{"formula": "C2 Ge1 Ta3", "sg": "P6₃/mmc", "xc": "DFT (r2SCAN)", "shortest Ta–C bond length [Å]": 2.18, "shortest Ta–Ge bond length [Å]": 2.75}
{"formula": "C1 S3 Te3 Y8", "sg": "R3̄m", "xc": "r2SCAN+rVV10", "electric field gradient Vzz at C [×10²¹ V/m²]": -0.05, "EFG asymmetry parameter η at the C site": 0.00, "electric field gradient Vzz at Te [×10²¹ V/m²]": 7.32, "EFG asymmetry parameter η at the Te site": 0.38, "electric field gradient Vzz at S [×10²¹ V/m²]": 0.70, "EFG asymmetry parameter η at the S site": 0.67}